Calculated properties

tellurite (TeO2), (106) surface plane by r²SCAN+rVV10 -> specific surface energy 0.34 J m⁻²
Si3(BO3)4(110) slab (space group I-43d) by r²SCAN -> specific surface energy 0.76 J m⁻²
CoGaAl2(010) slab (space group Cmcm) by r²SCAN -> specific surface energy 1.27 J m⁻²
Cd2In6Sn2AsP9 (space group C2), (111) surface by r²SCAN+rVV10 (remark: may be polar) -> specific surface energy 0.90 J m⁻²
K4Zn2Sn12Ge9 (space group P42/mmc), (101) surface by r²SCAN -> specific surface energy 0.63 J m⁻²
Sc2B2S (space group P-6m2), (20-23) surface by r²SCAN -> specific surface energy 1.62 J m⁻²
Cs2GeCl2F2(100) slab (space group Fmm2) by r²SCAN+rVV10 -> specific surface energy 0.17 J m⁻²
LiTaO3 (space group R-3c), (01-15) surface by r²SCAN (remark: perhaps lowered by a distortion) -> specific surface energy 1.19 J m⁻²
Lu2Mn2O7 (space group Fd-3m), (211) surface by r²SCAN+U -> specific surface energy 1.98 J m⁻²
Pd4Pt16As5Se11(011) slab (space group P1) by r²SCAN -> specific surface energy 0.98 J m⁻²
BaPd2Ge2(103) slab (space group I4/mmm) by PBEsol -> specific surface energy 0.68 J m⁻²
MgSi10C10(0001) slab (space group P3m1) by r²SCAN (remark: may be polar) -> specific surface energy 1.86 J m⁻²